First-principles data

We ran r2SCAN on Cu at infinite dilution in ScHf2N2 in Immm, No. 71 and found that its solution energy of Cu is 2.13 eV, its solution energy of Cu at the solubility limit is 2.66 eV, its change in supercell volume due to one Cu atom is 11.7 Å^3 and its ΔH_sol(saturation) − ΔH_sol(elemental reference) is 0.54 eV. When Li replacing Zn in Mg2CdZn7Te2O16 in C2221, No. 20 is calculated with r²SCAN, against HSE06's band edges, the acceptor CTL w.r.t. VBM is 1.06 eV and the deepest defect level measured from the nearest band edge is 1.06 eV. We ran r2SCAN on the (210) surface of CuMg4O5 in Pnnm and found that its γ_surf is 1.17 J m⁻². When Bi2SF4 in Cm, No. 8 is calculated with r²SCAN+D4, the net magnetic moment μ is 0.00 Bohr magnetons per atom. We ran r2SCAN on Ca3WO6 in Ia-3, No. 206 and found that its calculated density is 4.85 g/cc and its E_coh is 6.12 eV per atom. When a (100)-oriented Rb7LiPb8O12 surface in P1, No. 1 is calculated with r2SCAN, the γ_surf is 0.34 J m⁻². We ran r2SCAN on a (001)-oriented ZrWSi surface in P4/nmm, No. 129 and found that its γ_surf is 2.01 J m⁻². When a (101)-oriented Sr4Zn2Ge surface in Pnma, No. 62 is calculated with r2SCAN (remark: on the first side of (101), with the saddle 0.22 eV below the gas), the energy barrier for dissociating gaseous NH3 on the surface (r²SCAN) is 0.00 eV. We ran the study of doping limits (r²SCAN, against HSE06's band edges) on CuSi2P3 in Cmc21, No. 36 and found that its p-type doping limit relative to the valence band maximum is -0.40 eV and its CBM energy minus n-type Fermi-level pinning energy is -0.11 eV. We ran RPBE on CuZn3S4 in I-42m, No. 121 (slab: large) and found that its ΔE_COOH* (RPBE) is -0.65 eV, its ΔE_HCOO* (RPBE) is 0.13 eV and its RPBE adsorption energy difference (COOH minus HCOO) is -0.78 eV. When Pd2Te3 in R-3m, No. 166 is calculated with r²SCAN+rVV10, the atomic volume is 23.6 Å^3/atom. We ran r²SCAN+U+rVV10 on Cu2TiSi4O12 in C2/m and found that its atomic volume is 11.9 Å^3/atom. We ran r²SCAN+rVV10 on CsAgZn12Al2 in Amm2, No. 38 and found that its atomic volume is 18.2 Å^3/atom. When Sc2TiFe5Co in P-3m1, No. 164 is calculated with r2SCAN, the maximum local moment m_max is 2.62 μ_B, the magnetization is 0.92 T and the Fermi-level spin polarization magnitude is 25 %. We ran the study of a defect in HSE06 (with r²SCAN+rVV10's lattice and size correction) on interstitial H in YVO4 in I41/amd and found that its interstitial H donor level below the CBM (HSE06) is 1.41 eV, its deepest defect transition level measured from the nearer of the VBM and CBM (HSE06) is 1.41 eV and its E_f(H_i⁺, EF = E_VBM) from HSE06 referenced to H2(g) is -2.20 eV. When TlNiTi2S6 in P-31m, No. 162 is calculated with r2SCAN, the calculated density is 3.84 g/cc, the energy relative to competing phases is 64 meV atom⁻¹, the E_coh is 4.41 eV per atom and the DOS(EF) is 0.43 per eV per atom. We ran r2SCAN on Zr2Ti3Si4 in Pnma, No. 62 and found that its atomic volume is 16.2 Å^3/atom. When K2Sc12Ge3PS11 in Ama2, No. 40 is calculated with r2SCAN, the net magnetic moment μ is 0.00 Bohr magnetons per atom. When a (310)-oriented CuNi2O4 surface in Fd-3m, No. 227 is calculated with r2SCAN, the γ_surf is 1.34 J m⁻². When a (013)-oriented IrPd2BiSbTe surface in Pnma, No. 62 is calculated with PBEsol, the γ_surf is 0.77 J m⁻². We ran r²SCAN+rVV10 on Ba2CaB2N4 in Cmmm, No. 65 and found that its atomic volume is 17.1 Å^3/atom. We ran r²SCAN with independent particles and r²SCANh's gap on Mg7Be8InS16 in P1, No. 1 (gap: own, wavelength: 589, thickness: 500) and found that its variation of the optical absorption onset with polarisation is 0.09 eV, its α at λ = 589 nm is 2.67 per μm, its theoretical maximum solar cell efficiency for a film 500 nm thick is 21.2 % and its independent-particle electronic dielectric constant is 4.97. When Ge2SiN4 in Fd-3m is calculated with r2SCAN, the atomic volume is 9.4 Å^3/atom. When a (01-12)-oriented DyPaO4 surface in R-3m, No. 166 is calculated with r2SCAN, the γ_surf is 0.92 J m⁻². When RbSn in I41/acd, No. 142 is calculated with HSE06, the E_form is -0.29 eV per atom. When GeO in P212121 is calculated with r2SCAN, the calculated bandgap energy is 1.20 eV. We ran r²SCAN+rVV10 on Rb3CuO2 in P41212, No. 92 and found that its E_form is -1.17 eV per atom. When HP1-SiS2 in P21/c, No. 14 is calculated with r2SCAN, the B0 is 12 GPa. We ran HSE06 on Y2Si2O7 in C2/m, No. 12 and found that its calculated bandgap energy is 5.64 eV. We ran r²SCAN+U on a neutral O vacancy defect in clinopyroxene CoGeO3 and found that its M_tot(with vacancy) − M_tot(pristine) is 0.00 μ_B. We ran r2SCAN on a (0001)-oriented W2TeSe3 surface in R3m, No. 160 and found that its γ_surf is 0.04 J m⁻². We ran r2SCAN on Zr5Ta3N11 in Cm, No. 8 and found that its net magnetic moment μ is 0.00 Bohr magnetons per atom.